Simulation summary

Zr₃Nb₂MnGe₃ (Immm), (001)-oriented surface
functional: DFT (r2SCAN)
surface energy: 1.66 J/m^2

Pt3GaSi5 (Imm2), (101) surface
functional: DFT (r2SCAN)
surface energy: 0.94 J/m^2

calcium metaantimonate (P6₃/mcm), (0001)-oriented surface
functional: DFT (r2SCAN)
surface energy: 0.88 J/m^2

Zr2CN (P63/mmc), (10-10) surface
functional: DFT (r2SCAN)
surface energy: 1.81 J/m^2

MgZr₄N₅ (I4/m), (001)-oriented surface
functional: DFT (r2SCAN)
surface energy: 1.57 J/m^2

Hf₃N (R3̄m), (101̄7)-oriented surface
functional: DFT (r2SCAN)
surface energy: 1.98 J/m^2

Zn₂InTaN₄ (I4̄2m), (112)-oriented surface
functional: r2SCAN+rVV10
remark: may be polar
surface energy: 2.14 J/m^2

Ti₂₀PtCu₁₆P₂₄Te₈ (P3̄m1), (0001)-oriented surface
functional: DFT (r2SCAN)
surface energy: 0.22 J/m^2

ZnBeO₂ (Pna2₁), (320)-oriented surface
functional: DFT (r2SCAN)
surface energy: 1.28 J/m^2

NaAlSe₂ (I4/mcm), (110)-oriented surface, differently terminated
functional: DFT (r2SCAN)
remark: may be polar
surface energy: 0.95 J/m^2

Ba2BiSbO6 (C2/m), (10-1) surface
functional: DFT (r2SCAN)
surface energy: 0.79 J/m^2

RbYS2 (R-3m), (10-14) surface
functional: r2SCAN+rVV10
surface energy: 0.51 J/m^2

MoZn₄In₈Sn₃Sb₁₅O (Pm), (001)-oriented surface
functional: r2SCAN+rVV10
surface energy: 0.77 J/m^2

SrLaNiCu₂ (Cmcm), (131)-oriented surface, treated as non-magnetic
functional: DFT (r2SCAN)
surface energy: 0.74 J/m^2

NiPbBi₂ (Pnma), (101)-oriented surface, treated as non-magnetic
functional: DFT (r2SCAN)
surface energy: 0.17 J/m^2

Ba₂Sc₈Ir₅Cu₃ (I4/mmm), (001)-oriented surface
functional: DFT-PBEsol
surface energy: 0.21 J/m^2

magnesium monosulfide (Pnma), (102)-oriented surface
functional: DFT (r2SCAN)
surface energy: 0.55 J/m^2

D023-ZrGa₃ (I4/mmm), (114)-oriented surface
functional: DFT (r2SCAN)
surface energy: 1.15 J/m^2

Bi4InTe7 (P-3m1), (0001) surface
functional: r2SCAN+rVV10
surface energy: 0.16 J/m^2

ordered OsGe₀.₂₅Si₀.₇₅ (R3), (022̄1)-oriented surface
functional: DFT (r2SCAN)
remark: may be polar
surface energy: 2.32 J/m^2

CaPd₄Al (Cmmm), (201)-oriented surface
functional: DFT (r2SCAN)
surface energy: 1.38 J/m^2

Fe₁₃Pt₃ (Amm2), (001)-oriented surface
functional: DFT (r2SCAN)
surface energy: 2.21 J/m^2

Ag7NiAl7SiTe16 (P2), (001) surface, no spin
functional: DFT (r2SCAN)
surface energy: 0.30 J/m^2

Pt₅Si₃ (Pbam), (121)-oriented surface
functional: DFT (r2SCAN)
surface energy: 1.14 J/m^2

Cu₃PTe₄ (I4̄2m), (102)-oriented surface
functional: r2SCAN+rVV10
surface energy: 0.45 J/m^2

WRu₂Ir (Ama2), (122)-oriented surface
functional: DFT (r2SCAN)
surface energy: 3.23 J/m^2

trilithium vanadate (I4̄2m), (112)-oriented surface
functional: r2SCAN+rVV10
surface energy: 0.92 J/m^2

Ni₃Al₄O₉ (Cm), (001)-oriented surface
functional: DFT (r2SCAN)
surface energy: 1.41 J/m^2

NaBC₇ (P1), (001)-oriented surface
functional: DFT (r2SCAN)
surface energy: 0.27 J/m^2

BaIrAs₂ (C2/m), (111)-oriented surface
functional: DFT (r2SCAN)
surface energy: 0.68 J/m^2

NiCu2Be3 (P-3m1), (11-20) surface, no spin
functional: DFT (r2SCAN)
surface energy: 2.07 J/m^2

TaIr₂AlSb₂ (I4̄2d), (001)-oriented surface
functional: r2SCAN+rVV10
surface energy: 1.95 J/m^2